DFT results

BaNiN [Pnma] was studied in DFT-HSE06, where its computed minimum direct band gap equals 0.50 eV.
Within DFT-HSE06, monoclinic Mn2Na3SbS6 [No. 12] is found to have a computed minimum direct band gap of 1.28 eV and a computed band gap including spin-orbit coupling of 1.19 eV.
Li6Po2Se [I4/mmm] was studied in DFT-HSE06, where its computed minimum direct band gap equals 2.80 eV, its computed band gap including spin-orbit coupling equals 2.07 eV and its computed SOC-corrected minimum direct gap equals 2.07 eV.
monoclinic MgSi16O32 [No. 10] was studied in DFT-HSE06, where its computed minimum direct band gap equals 3.30 eV and its computed band gap including spin-orbit coupling equals 3.25 eV.
triclinic Tl2Cu3Se6O18 [No. 2] was studied in DFT-HSE06, where its computed minimum direct band gap equals 3.56 eV and its computed band gap including spin-orbit coupling equals 3.48 eV.
tetragonal Mg2K3F7 [No. 139] was studied in DFT-r2SCAN, where its computed minimum direct band gap equals 7.88 eV.
tetragonal Na2FrPS4 [No. 121] was studied in r2SCAN+rVV10, where its computed minimum direct band gap equals 3.02 eV, its computed band gap including spin-orbit coupling equals 2.91 eV and its computed SOC-corrected minimum direct gap equals 3.00 eV.
Within DFT-HSE06, trigonal CdY6Si2S14 [No. 143] is found to have a computed minimum direct band gap of 3.03 eV and a computed band gap including spin-orbit coupling of 2.95 eV.
Within r2SCAN+U, orthorhombic CrAlNaF6 [No. 74] is found to have a computed minimum direct band gap of 2.13 eV.
Within GW (G₀W₀@r2SCAN), KF·2H2O [Pmc21] is found to have a computed minimum direct band gap of 10.13 eV, a VBM quasiparticle weight Z of 0.83 and a QP weight at the CBM of 0.90.
Within DFT-HSE06, orthorhombic RbLi2N3H6 [No. 63] is found to have a computed minimum direct band gap of 3.51 eV and a computed band gap including spin-orbit coupling of 3.51 eV.
Within DFT-HSE06, Sr2PaS4 [Pbam] is found to have a computed minimum direct band gap of 2.17 eV.
Within DFT-HSE06, GaRhF6 [C2/m] is found to have a computed minimum direct band gap of 4.20 eV and a computed band gap including spin-orbit coupling of 4.10 eV.
Within r2SCAN+rVV10, orthorhombic GaRbCs2Sb2 [No. 72] is found to have a computed minimum direct band gap of 0.96 eV and a computed band gap including spin-orbit coupling of 0.89 eV.
tetragonal CsAuI3 perovskite [I4/mmm] was studied in DFT-HSE06, where its computed minimum direct band gap equals 0.80 eV, its computed band gap including spin-orbit coupling equals 0.73 eV and its computed SOC-corrected minimum direct gap equals 0.76 eV. Measurements on it find a band gap of 1.31 eV.
C16H9N3O2 [Cc] was studied in r2SCAN+rVV10, where its computed minimum direct band gap equals 2.25 eV.
BaTiOF4 [Pbcm] was studied in GW (G₀W₀@r2SCAN), where its computed minimum direct band gap equals 6.22 eV, its VBM quasiparticle weight Z equals 0.75, its QP weight at the CBM equals 0.75, its computed band gap including spin-orbit coupling equals 6.22 eV and its computed SOC-corrected minimum direct gap equals 6.22 eV.
monoclinic RuMnLi3O6 [No. 5] was studied in DFT-HSE06, where its computed minimum direct band gap equals 3.06 eV.
Within DFT-HSE06, cubic RhLi4F7 [No. 216] is found to have a computed minimum direct band gap of 4.30 eV, a computed band gap including spin-orbit coupling of 4.19 eV and a computed SOC-corrected minimum direct gap of 4.19 eV.
C14H11N2O11Tb [P-1] was studied in DFT-HSE06 (remark: 4f levels left out), where its computed minimum direct band gap equals 3.90 eV.
CuS3Br [Pmna] was studied in DFT-HSE06, where its computed minimum direct band gap equals 2.71 eV and its computed band gap including spin-orbit coupling equals 2.47 eV.
tetragonal BiSr4Te2Br [No. 139] was studied in DFT-HSE06, where its computed minimum direct band gap equals 1.59 eV, its computed band gap including spin-orbit coupling equals 1.12 eV and its computed SOC-corrected minimum direct gap equals 1.14 eV.
Within DFT-HSE06, rutile-like manganese dicyanamide is found to have a computed minimum direct band gap of 4.91 eV.
Within DFT-HSE06, rhombohedral OsHgCa2O6 [No. 146] is found to have a computed minimum direct band gap of 1.41 eV.